As measured, ZrO2 (baddeleyite, P21/c) has a size of the birefringence of 0.07 (single crystal, at 589 nm). As measured, ZrO2 (phase not stated) has an electronic permittivity of 4.8 (from refractive index squared) and a refractive index of 2.19. anatase-type ZrO2 [No. 141] was studied in DFT-LDA, where its lowest ω_opt(Γ) (< 0 if imaginary) equals 117.8 cm⁻¹, its direction-averaged optical dielectric constant equals 4.474, its mean long-wavelength refractive index equals 2.115 and its refractive index difference n_e − n_o equals -0.048.
trigonal C4 Si2 Ta1 Ti5 [No. 164] was studied in PBE+SOC, where its DOS within ~0.4 eV of E_F equals 0.303 states/eV per atom.
monoclinic Ge2 Ni1 Pt1 [No. 11] (biaxially strained by +0.75% in the (001) plane) was studied in optB88-vdW, where its DOS within ~0.2 eV of E_F equals 0.374 states/eV per atom, its strain energy E_s equals 1.062 meV atom⁻¹ and its avg. in-plane stress (+ = tension) equals 1.463 GPa.
Within GGA-PBE, Pb3HfSn2O9 [P4/mmm] (at 10 GPa) is found to have a V/N of 13 Å³/atom.
trigonal Al2 Ge2 O5 [No. 164] was studied in r²SCAN+rVV10, where its V/N equals 11 Å³/atom.
LuGaYN3 [Imm2] was studied in RPBE, where its average electron effective mass equals 0.34 m_e.
orthorhombic Pd3 Pt3 Si2 [No. 47] was studied in DFT-LDA (remark: doubtful: it includes the strain energy of another functional's geometry), where its ΔH_f equals -0.4 eV/atom.
Within mBJ, Ba2ZrSnO6 [P4/mmm] is found to have an average electron effective mass of 0.35 m_e.
trigonal ordered Cd0.5Zn0.5O [No. 156] (biaxially strained by +2% in the (0001) plane) was studied in PBE+D3, where its lowest ω_opt(Γ) (< 0 if imaginary) equals 69.09 cm⁻¹.
chalcopyrite ZnSiAs2 [No. 122] (-3% (100) biaxial strain, out-of-plane dimension fixed) was studied in mBJ, where its hole effective mass m_h* harmonically averaged over directions equals 0.244 m_e.
Within MACE-MPA-0 (machine-learned potential), cubic C1 In1 Mn3 [No. 221] is found to have a ΔH_f of -0.1 eV/atom.
Within PET-MAD-S 1.6 (machine-learned potential), hexagonal Mo1 N2 Ti1 [No. 187] is found to have an elastic stiffness constant C44 of 200.4 GPa, a ν_H of 0.330, a polycrystalline longitudinal sound velocity of 7.962 km s⁻¹, a shear sound speed (polycrystalline) of 4.012 km s⁻¹ and an elastic-constant Debye temperature T_D of 625.5 K.